Simulation summary

At the PET-OMat-S+D3(BJ) (machine-learned potential) level, rhombohedral CrSiTe₃ [R3̄] (+1.6% [11̄00] uniaxial strain) shows a strain energy per atom of 1.583 meV/atom and a σ_uniaxial (tensile > 0) of 1.265 GPa.
At the r2SCAN level, tetragonal Rb₃TlCl₄ [I4/mmm] (under biaxial strain of +3% in the (100) plane, other dimensions fixed) shows a strain energy per atom of 8.387 meV/atom and a mean in-plane normal stress in the tension-positive convention of 1.150 GPa.
According to r2SCAN+D4, tetragonal AlPS₄ [I4̄] (under biaxial strain of -3% in the (001) plane, other dimensions fixed) has a strain energy per atom of 8.067 meV/atom and a mean in-plane normal stress in the tension-positive convention of -2.032 GPa.
At the r2SCAN level, orthorhombic PbCdSn₂Se₄ [Pmmm] (strained +1.12% in shear between [100] and [010]) shows a strain energy per atom of 0.142 meV/atom and a shear stress of 0.157 GPa.
At the SG4 level, trigonal In₂GaAsSb₂ [P3m1] ((0001)-plane biaxial strain: +1.5%) shows a strain energy per atom of 3.940 meV/atom and a mean in-plane normal stress in the tension-positive convention of 1.410 GPa.
According to PET-MAD-S 1.6+D3(BJ) (machine-learned potential), Li3MoO3F3 [R3] (+2% biaxial strain in the (0001) plane) has a strain energy per atom of 3.667 meV/atom and a mean in-plane normal stress in the tension-positive convention of 2.799 GPa.
At the r2SCAN level, monoclinic K₂CaCl₄ [C2/m] ((010)-plane biaxial strain: +1%) shows a strain energy per atom of 0.703 meV/atom and a mean in-plane normal stress in the tension-positive convention of 0.380 GPa.
At the CHGNet 0.3.0 (machine-learned potential) level, hexagonal SrAg₅ [P6/mmm] ((112̄0)-plane biaxial strain: -1.5%) shows a strain energy per atom of 2.197 meV/atom and a mean in-plane normal stress in the tension-positive convention of -1.113 GPa.
At the Tersoff (force field) level, rhombohedral SiGe [R3̄m] (under biaxial strain of +1.5% in the (0001) plane, other dimensions fixed) shows a strain energy per atom of 6.324 meV/atom and a mean in-plane normal stress in the tension-positive convention of 3.077 GPa.
At the EAM (force field) level, TiCu3 [Pmmn] (-1% uniaxial strain along [100]) shows a strain energy per atom of 0.752 meV/atom and a σ_uniaxial (tensile > 0) of -1.853 GPa.
At the r2SCAN level, monoclinic SnGe₅S₂Te₄ [Cm] (uniaxial ε_[100] = +2%, ε⊥ = 0) shows a strain energy per atom of 2.165 meV/atom and a σ_uniaxial (tensile > 0) of 1.223 GPa.
According to PBEsol, cubic GaN ((001)-plane biaxial strain: -0.8%) has a strain energy per atom of 1.237 meV/atom and a mean in-plane normal stress in the tension-positive convention of -2.104 GPa.
According to r2SCAN, rhombohedral Sn₃GeSi [R3m] (strained +1.8% in shear between [11̄00] and [0001]) has a strain energy per atom of 0.886 meV/atom and a shear stress of 0.534 GPa.
According to rVV10, Ti3InN [Pm-3m] (-1% biaxial strain in the (001) plane) has a strain energy per atom of -1.412 meV/atom and a mean in-plane normal stress in the tension-positive convention of 0.115 GPa.
According to PBEsol, yavapaiite-type SrGeP₂O₈ [C2/m] (-1% [010] uniaxial strain) has a strain energy per atom of 0.848 meV/atom and a σ_uniaxial (tensile > 0) of -2.227 GPa.
At the HSE06 level, orthorhombic Sn₂Ge₄SiC [Fmm2] (+0.8% [001] uniaxial strain) shows a strain energy per atom of 0.473 meV/atom and a σ_uniaxial (tensile > 0) of 0.851 GPa.